First-principles data

Calculations on Hf5NbB4 (space group P4/m) with PET-OMat-S (machine-learned potential) yield a ΔH_f of -0.5 eV per atom.
With DFT-HSE06, we obtain for the (11-20) surface of PtCu2 (space group P-3m1) (5.3 Å film) a DOS near E_F (about ±0.2 eV) of 0.206 states/eV per atom.
Calculations on the neutral Va(Y) defect in Y2Pt3CuGe4 (space group #115) (30-atom cell, from the pure elements) with DFT-r2SCAN yield an energy of formation of 4.4 eV.
Calculations on a (100)-oriented FrRb4H5 surface (space group #71) (8.5 Å film) with DFT-HSE06 yield a VBM depth below vacuum of 3.7 eV.
With TASK, we obtain for a (001) film of Y5GeTe4 (about 9 Å thick, with Lu for the outermost Y) a DOS near E_F (about ±0.2 eV) of 0.339 states/eV per atom.
Calculations on Sr2Te5Se (space group #35) with DFT-HSE06 yield a mean atomic volume of 32 Å³ per atom.
Calculations on MgZn3Cd2S4Se2 (space group #1) with DFT (LDA) (remark: doubtful: it includes the strain energy of another functional's geometry) yield a ΔH_f of -0.8 eV per atom.
With DFT-HSE06, we obtain for AgIn3As2Te2 (space group #115) a theoretical largest energy gap near the Fermi level of 0.526 eV and a theoretical highest occupied to lowest unoccupied eigenvalue gap of 0.526 eV.
Calculations on Pt6Cu8SnPb (space group #2) with HISS yield a theoretical energy gap of 0.0 eV.
With DFT-r2SCAN, we obtain for a (11-20)-oriented CsScCdCl6 surface (space group #149) (10.0 Å film) a VBM depth below vacuum of 7.6 eV.
With DFT-PBEsol, we obtain for the neutral Va(P) defect in TaNb3As2P2 (space group #5) (32-atom cell) a DOS near E_F (about ±0.4 eV) of 0.384 states/eV per atom.
Calculations on the neutral Va(Sb) defect in Zr2Sb (space group #139) (30-atom cell, Zr-rich) with r²SCAN+SOC (remark: doubtful: it includes the strain energy of another functional's geometry) yield an energy of formation of 2.4 eV.
Calculations on AcGaF6 (space group #166) with DFT-r2SCAN (remark: doubtful) yield a hole eff. mass (directional harmonic avg.) of 2.637 m_e.
Calculations on La2Au2Al (space group #127) with DFT-HSE06 yield a theoretical energy gap of 0.0 eV.
With DFT-HSE06, we obtain for Ga7As6Sb (space group #44) a theoretical largest energy gap near the Fermi level of 0.910 eV and a theoretical highest occupied to lowest unoccupied eigenvalue gap of 0.910 eV.
Calculations on the (001) surface of CaMg4Au2 (space group P42/mnm) (4.4 Å film) with DFT-HSE06 yield a DOS near E_F (about ±0.2 eV) of 0.395 states/eV per atom.
Calculations on a (110)-oriented Cs2TiF6 surface (space group #225) (6.4 Å film) with DFT-r2SCAN yield a surface formation energy of 0.1 J/m².
With TM, we obtain for YbScBi4O8I2 (space group #139) (remark: doubtful: it includes the strain energy of another functional's geometry) a mixing enthalpy with respect to P4/mmm YbBi2O4I and P4/mmm ScBi2O4I of -7.560 meV/atom.
With DFT-r2SCAN, we obtain for Sb substituting for Se (site 4 of 4) in Mg3Pb4S3Se4 (space group Cm) (1 in 12) an energy of substitution of 2.5 eV.
Calculations on a (0001)-oriented NiSn3 surface (space group #176) (7.9 Å film) with TM (remark: doubtful: it includes the strain energy of another functional's geometry) yield a surface formation energy of 0.8 J/m².
Calculations on Te substituting for Se in Cd2SSe (space group P-4m2) (1 in 8) with PET-OMat-S (machine-learned potential) yield an energy of substitution of 0.5 eV.
Calculations on the Bi(Zn) defect in Tl2ZnSnSe4 (space group #121) (1 in 4) with OFR2 (remark: doubtful: it includes the strain energy of another functional's geometry) yield an energy of substitution of 1.8 eV.
Calculations on the neutral Va(F) defect (site 1 of 2) in Cs5F4Cl (space group #12) (30-atom cell) with DFT-PBEsol yield an average outward displacement of the defect's nearest neighbors of 0.157 Å and a largest displacement of a host atom of 0.199 Å.
Calculations on La4BiTe7 (space group #115) with r²SCAN+SOC (remark: doubtful) yield a DOS near E_F (about ±0.4 eV) of 0.192 states/eV per atom.
With DFT-r2SCAN, we obtain for the W(V) defect in Nb6VPd (space group #139) (1 in 4) a DOS near E_F (about ±0.4 eV) of 0.950 states/eV per atom.
Calculations on a (110)-oriented Sc3MoN4 surface (space group #13) (7.9 Å film) with HSE12 (remark: doubtful: it includes the strain energy of another functional's geometry) yield a surface formation energy of 2.1 J/m².
Calculations on a neutral Pd vacancy in HfRhPdSn (space group F-43m) (32-atom cell, from the pure elements) with DFT-HSE06 (remark: doubtful: it includes the strain energy of another functional's geometry) yield an energy of formation of 1.1 eV.
Calculations on the Al(B) defect in CaB12Sn (space group #225) (1 in 48) with optB88-vdW (remark: doubtful: it includes the strain energy of another functional's geometry) yield an energy of substitution of 2.9 eV.
With r²SCAN+SOC, we obtain for InGa2Al2Sb5 (space group #8) (remark: doubtful: it includes the strain energy of another functional's geometry) a ΔH_f of -0.2 eV per atom.
With rVV10, we obtain for the Sb(Se) defect (next to 1 Mo and 2 Ti) in TiMo3Se3Te5 (space group #1) (1 in 6) (remark: doubtful: it relaxed to a cell whose proportions differ from the given one's by over 8%) a DOS near E_F (about ±0.4 eV) of 0.556 states/eV per atom.
Calculations on the neutral C(i) defect in Ni3C (space group #182) (24-atom cell) with vdW-DF3-opt1 yield a DOS near E_F (about ±0.4 eV) of 0.523 states/eV per atom.
Calculations on a (110)-oriented Au2Cu3 surface (space group #71) (8.6 Å film) with DFT-HSE06 yield a theoretical energy gap of 0.0 eV.